First-principles data

amorphous Ga-Zn-O with Ga:Zn = 5:1, O atom (bonded to 3 Ga at 1.84 to 1.86 Å) (the higher in coupling of 2 such), defect-free, quenched sample 6; r²SCAN with semicore states (remark: such values missed their lab check; a learned potential made the glass); ¹⁷O quadrupole coupling constant (C_Q) 6.15 MHz
amorphous In-Zn oxide (In:Zn = 2:1), O atom (neighbours Zn at 1.88 Å (which has 4 O), In at 2.09 Å (5 O), In at 2.13 Å (6 O); 3.49 Å from the defect) at an O vacancy (charge +2; the missing O was bonded to 3 In; nearest metals In at 2.1 Å, In at 2.5 Å, In at 2.8 Å, Zn at 3.0 Å and Zn at 3.3 Å); HSE06 on r²SCAN geometries (remark: such values missed their lab check; a learned potential made the glass; includes a lasting rearrangement of the glass); ¹⁷O quadrupole coupling constant (C_Q) 5.47 MHz; ηQ 0.36
amorphous In-Zn oxide (In:Zn = 1:2), O atom (bonded to 2 In and 2 Zn at 1.89 to 2.15 Å), defect-free, quenched sample 7; r²SCAN with semicore states (remark: such values missed their lab check; a learned potential made the glass); ¹⁷O quadrupole coupling constant (C_Q) -1.72 MHz
low-density a-InGaZnO4 model with ρ = 5.24 g·cm⁻³, O atom (bonded to 2 Ga and 2 Zn; 3.78 Å from the defect) at an O vacancy with one H 2.5 Å away (charge -1; as H on metal; the missing O was bonded to 2 In and 2 Zn; the metals nearest to the vacant site are In at 1.7 Å, Zn at 1.8 Å, In at 2.1 Å, Zn at 2.3 Å and Ga at 3.4 Å); r²SCAN (remark: such values missed their lab check; a learned potential made the glass; it may ionize in a larger cell; metals trap two of the electrons, and in HSE06 such forms are almost never as stable as charge +1); ¹⁷O quadrupole coupling constant (C_Q) -2.99 MHz; ηQ 0.48
amorphous Ga-Zn-O with Ga:Zn = 1:1, O atom (bonded to 1 Ga and 2 Zn at 1.84 to 1.96 Å) (the higher in coupling of 2 such), defect-free, quenched sample 5; LAK on r²SCAN geometries (remark: such values missed their lab check; a learned potential made the glass); ¹⁷O quadrupole coupling constant (C_Q) 5.49 MHz
amorphous In-Ga-Zn-O (In:Ga:Zn = 1:2:1), O atom (bonded to 3 Ga; 3.26 Å from the defect) at an O vacancy holding two H (charge +2; as one H on metal and a hydroxyl; the missing O was bonded to 2 Ga and 1 Zn; nearest metals Ga at 1.7 Å, Zn at 2.1 Å, Ga at 2.9 Å, Ga at 3.1 Å and Zn at 3.3 Å); r²SCAN (remark: such values missed their lab check; a learned potential made the glass; includes a lasting rearrangement of the glass); ¹⁷O quadrupole coupling constant (C_Q) 4.06 MHz; ηQ 0.50
amorphous In-Ga-O with In:Ga = 1:5, O atom (bonded to 1 In and 2 Ga at 1.84 to 2.24 Å), defect-free, quenched sample 8; r²SCAN with semicore states (remark: such values missed their lab check; a learned potential made the glass); ¹⁷O quadrupole coupling constant (C_Q) 5.54 MHz
amorphous In-Ga-Zn-O (In:Ga:Zn = 2:3:1), O atom (bonded to 2 In, 1 Ga and 1 Zn; 3.67 Å from the defect) at interstitial H (charge -1; as a hydroxyl; nearest metals Ga at 2.3 Å, Zn at 2.5 Å, In at 2.6 Å, Ga at 3.1 Å and In at 3.1 Å); r²SCAN (remark: such values missed their lab check; a learned potential made the glass; metals trap two of the electrons, and in HSE06 such forms are almost never as stable as charge +1; includes a lasting rearrangement of the glass); ¹⁷O quadrupole coupling constant (C_Q) 2.66 MHz; ηQ 0.68
amorphous In-Ga-Zn-O (In:Ga:Zn = 1:4:1), O atom (bonded to 2 Ga and 2 Zn; to 1 Ga and 2 Zn without the defect; 3.30 Å from the defect) at interstitial H (charge +1; as a hydroxyl; nearest metals Ga at 2.3 Å, In at 2.5 Å, In at 2.5 Å, Ga at 2.6 Å and Ga at 2.8 Å); LAK on r²SCAN geometries (remark: such values missed their lab check; a learned potential made the glass; the sign means little, as η is near 1); ¹⁷O quadrupole coupling constant (C_Q) -3.16 MHz
amorphous In-Zn-O with In:Zn = 5:1, O atom (bonded to 3 In and 1 Zn; to 3 In without the defect; 3.60 Å from the defect) at an O vacancy (charge +2; the missing O was bonded to 3 In; nearest metals In at 1.9 Å, In at 2.1 Å, In at 3.0 Å, In at 3.6 Å and In at 3.7 Å); r²SCAN (remark: such values missed their lab check; a learned potential made the glass; includes a lasting rearrangement of the glass); ¹⁷O quadrupole coupling constant (C_Q) 5.58 MHz; ηQ 0.81
amorphous In-Ga-Zn-O (In:Ga:Zn = 5:1:3), O atom (bonded to 1 In, 1 Ga and 1 Zn; 2.74 Å from the defect) at an O vacancy holding one H (charge -1; as H on metal; the missing O was bonded to 1 In, 1 Ga and 1 Zn; nearest metals Zn at 1.5 Å, In at 2.1 Å, Ga at 2.5 Å, Zn at 3.3 Å and Zn at 3.4 Å); LAK on r²SCAN geometries (remark: such values missed their lab check; a learned potential made the glass; it may ionize in a larger cell; metals trap two of the electrons, and in HSE06 such forms are almost never as stable as charge +1); ¹⁷O quadrupole coupling constant (C_Q) 4.18 MHz
amorphous Ga-Zn-O with Ga:Zn = 1:5, O atom (bonded to 4 Zn; 3.19 Å from the defect) at interstitial H (charge +1; as a hydroxyl; nearest metals Zn at 2.3 Å, Zn at 2.3 Å, Zn at 2.5 Å, Zn at 2.6 Å and Zn at 2.6 Å); HSE06 on r²SCAN geometries (remark: such values missed their lab check; a learned potential made the glass); ¹⁷O quadrupole coupling constant (C_Q) 2.92 MHz
amorphous In-Ga-O with In:Ga = 1:2, O atom (bonded to 3 Ga; 3.84 Å from the defect) at interstitial H (charge -1; as a hydroxyl; nearest metals Ga at 2.5 Å, Ga at 2.6 Å, In at 2.6 Å, Ga at 2.8 Å and In at 2.8 Å); HSE06 on r²SCAN geometries (remark: such values missed their lab check; a learned potential made the glass; metals trap two of the electrons, and in HSE06 such forms are almost never as stable as charge +1; includes a lasting rearrangement of the glass); ¹⁷O quadrupole coupling constant (C_Q) 4.98 MHz
amorphous In-Ga-O with In:Ga = 2:1, O atom (of a hydroxyl; neighbours In at 2.09 Å (which has 5 O), In at 2.14 Å (6 O), In at 2.55 Å (6 O); H at 0.992 Å; 0.99 Å from the defect) at interstitial H (charge +1; as a hydroxyl; nearest metals In at 2.5 Å, In at 2.5 Å, In at 2.8 Å, In at 3.0 Å and In at 3.1 Å); r²SCAN (remark: such values missed their lab check; a learned potential made the glass; the sign means little, as η is near 1); ¹⁷O quadrupole coupling constant (C_Q) 4.69 MHz; ηQ 0.99
amorphous In-Ga-O with In:Ga = 1:1, O atom (bonded to 3 Ga at 1.82 to 1.97 Å), defect-free, quenched sample 5; r²SCAN with semicore states (remark: such values missed their lab check; a learned potential made the glass); ¹⁷O quadrupole coupling constant (C_Q) 4.69 MHz
amorphous In-Ga-Zn-O (In:Ga:Zn = 3:1:1), O atom (bonded to 3 In; to 3 In and 1 Ga without the defect; 2.88 Å from the defect) at an O vacancy holding two H (charge +2; as one H on metal and a hydroxyl; the missing O was bonded to 4 In; nearest metals In at 2.1 Å, In at 2.5 Å, In at 2.6 Å, In at 3.1 Å and In at 3.7 Å); LAK on r²SCAN geometries (remark: such values missed their lab check; a learned potential made the glass); ¹⁷O quadrupole coupling constant (C_Q) 4.51 MHz